Compound  System  Method  Remark  Result
Si dangling bond (backed by three Si) with N in place of the Si near the interface of SiO2 on Si0.75Ge0.25(001) strained to Si  0.8 Å into the Si0.75Ge0.25 from interface 2  TASK  one site in one model; one charge is only metastable; the same calculation in HSE06 missed its lab check  transition level above valence band of Si0.75Ge0.25 (0/-1) 0.99 eV; transition level above valence band of Si0.75Ge0.25 (-1/-2) 1.22 eV
regular Hf atom (as a self-trapping site) near the interface of HfO2/SiO2 on Si0.75Ge0.25(001) strained to Si  0.7 Å into the amorphous SiO2 from interface 2, the first interface of SiO2 with HfO2, at a site bonded to 5 O  TASK  one site in one model; one charge is only metastable; the same calculation in HSE06 missed its lab check  transition level above valence band of Si0.75Ge0.25 (0/-1) 1.25 eV